a mean-field microkinetic model on optB88-vdW//rev-vdW-DF2 (worse than guessing on published processes) gives thermal atomic layer deposition of CoSi from CoCl₂ followed by SiH₄ on the mixed Co/Si-terminated CoSi(100) surface (doses: 10 Pa for 2 s then 100 Pa for 10 s, with 5 s purges) (remark: this model missed its lab check; growth from the precursor alone may be false; some by-products' volatility is assumed; unlimited, CVD-like growth from an endless supply of gas, off the film's composition; the amount may depend on the film's assumed reach) a net Co growth per cycle (400 °C) of 36 atoms/nm² and a net Si growth per cycle (400 °C) of 72 atoms/nm².

DFT-HSE06 predicts that barium replacing silicon in 4H-SiC (4H polytype, quasi-cubic (k) Si site, charge -2) (remark: from a small supercell, whose images affect the defect strongly) has a distance from Ba to C (the 3 nearest C) of 2.37 Å, a stretching force constant between Ba and C (the 3 nearest C) of 10.2 eV/Å², a distance from Ba to C (the 4th nearest C) of 2.45 Å and a stretching force constant between Ba and C (the 4th nearest C) of 8.8 eV/Å².